According to r2SCAN meta-GGA, an H atom (of a hydroxyl; nearest O at 0.976 and 1.85 Å; its O has In at 2.31 Å (which has 4 O), In at 2.40 Å (6 O), In at 2.46 Å (7 O), In at 2.57 Å (6 O)) at interstitial H (charge -1; as a hydroxyl; nearest metals Zn at 2.3 Å, In at 2.5 Å, In at 2.6 Å, In at 2.7 Å and In at 2.9 Å) in amorphous InGaZnO4 (cooled at 270 K/ps) (remark: such values missed their lab check, which had only other elements; a learned potential made the glass; metals trap two of the electrons, and in HSE06 such forms are almost never as stable as charge +1) has a quadrupole coupling C_Q of ²H of 0.263 MHz and a field-gradient asymmetry η of 0.02.
At the r2SCAN meta-GGA level, an H atom (neighbours In at 1.84 Å (which has 5 O), Zn at 1.86 Å (4 O), Zn at 1.87 Å (4 O); nearest O at 2.33 and 2.37 Å) at interstitial H (charge -1; as H on metal; nearest metals In at 1.8 Å, Zn at 1.9 Å, Zn at 1.9 Å, Zn at 2.3 Å and Ga at 3.2 Å) in amorphous phase of In-Ga-Zn-O with 2:1:1 cation stoichiometry (remark: such values missed their lab check, which had only other elements; a learned potential made the glass; usually not the lowest form at this charge) shows a quadrupole coupling C_Q of ²H of 0.045 MHz and a field-gradient asymmetry η of 0.66.
At the r2SCAN meta-GGA level, an H atom (neighbours In at 1.75 Å (which has 4 O); nearest O at 2.89 and 2.96 Å) at an O vacancy holding one H (charge +1; as H on metal; the missing O was bonded to 2 In and 2 Zn; nearest metals In at 2.1 Å, In at 2.3 Å, Zn at 2.5 Å, Zn at 3.1 Å and In at 3.7 Å) in amorphous phase of In-Ga-Zn-O with 2:1:2 cation stoichiometry (remark: such values missed their lab check, which had only other elements; a learned potential made the glass) shows a quadrupole coupling C_Q of ²H of 0.057 MHz and a field-gradient asymmetry η of 0.06.
According to r2SCAN meta-GGA, an H atom (of a hydroxyl; nearest O at 0.971 and 2.41 Å; its O has Zn at 2.03 Å (which has 4 O), In at 2.25 Å (6 O), In at 2.33 Å (6 O)) at interstitial H (charge +1; as a hydroxyl; nearest metals Zn at 2.4 Å, Zn at 2.6 Å, In at 2.7 Å, In at 2.9 Å and Zn at 3.0 Å) in amorphous In-Ga-Zn oxide (In:Ga:Zn = 5:1:6) (remark: such values missed their lab check, which had only other elements; a learned potential made the glass) has a quadrupole coupling C_Q of ²H of 0.287 MHz and a field-gradient asymmetry η of 0.02.
At the LAK on r2SCAN geometries level, an H atom (of a hydroxyl; nearest O at 1.010 and 1.59 Å; its O has Zn at 1.99 Å (which has 4 O), In at 2.19 Å (4 O), In at 2.35 Å (6 O)) at an O vacancy holding two H (charge +2; as one H on metal and a hydroxyl; the missing O was bonded to 2 In and 1 Zn; nearest metals Zn at 1.9 Å, In at 2.0 Å, In at 2.3 Å, In at 3.2 Å and In at 3.4 Å) in non-crystalline In-Zn oxide of metal composition In:Zn = 1:1 (remark: such values missed their lab check, which had only other elements; a learned potential made the glass) shows a quadrupole coupling C_Q of ²H of 0.163 MHz and a field-gradient asymmetry η of 0.05.
According to r2SCAN meta-GGA, an H atom (of a hydroxyl; nearest O at 0.977 and 2.04 Å; its O has In at 2.14 Å (which has 6 O), In at 2.31 Å (6 O), In at 2.46 Å (6 O)) at interstitial H (charge +1; as a hydroxyl; nearest metals In at 2.6 Å, In at 2.7 Å, In at 2.8 Å, Ga at 2.8 Å and In at 2.9 Å) in amorphous phase of In-Ga-Zn-O with 3:1:2 cation stoichiometry (remark: such values missed their lab check, which had only other elements; a learned potential made the glass) has a quadrupole coupling C_Q of ²H of 0.261 MHz and a field-gradient asymmetry η of 0.02.
At the LAK on r2SCAN geometries level, an H atom (of a hydroxyl; nearest O at 1.014 and 1.56 Å; its O has In at 2.10 Å (which has 5 O), In at 2.13 Å (5 O)) at interstitial H (charge -1; as a hydroxyl; nearest metals In at 2.4 Å, In at 2.4 Å, In at 2.5 Å, In at 2.9 Å and Ga at 3.0 Å) in amorphous phase of In-Ga-Zn-O with 4:1:1 cation stoichiometry (remark: such values missed their lab check, which had only other elements; a learned potential made the glass; metals trap two of the electrons, and in HSE06 such forms are almost never as stable as charge +1; includes a lasting rearrangement of the glass) shows a quadrupole coupling C_Q of ²H of 0.152 MHz and a field-gradient asymmetry η of 0.11.
At the r2SCAN meta-GGA level, an H atom (of a hydroxyl; nearest O at 0.995 and 1.59 Å; its O has Ga at 1.89 Å (which has 5 O), In at 2.22 Å (6 O)) at interstitial H (charge +1; as a hydroxyl; nearest metals Ga at 2.4 Å, Ga at 2.5 Å, In at 2.6 Å, In at 2.9 Å and In at 3.1 Å) in amorphous In-Ga oxide (In:Ga = 1:2) (remark: such values missed their lab check, which had only other elements; a learned potential made the glass) shows a quadrupole coupling C_Q of ²H of 0.198 MHz and a field-gradient asymmetry η of 0.10.